Calculated properties

According to PBEsol, SrNiCuGe (space group R3m) has a magnetic moment of 0.00 μB per atom.

According to r2SCAN+rVV10, potassium trifluoroberyllate (space group Cmc2₁) has a density of 2.50 g/cm³, an energy above competing phases of 6 meV/atom and a cohesive energy of 4.90 eV/atom.